First-principles data

With DFT (PBEsol), we obtain for Th3GeC2 (P63/mmc, No. 194) an enthalpy of formation of -0.4 eV atom⁻¹.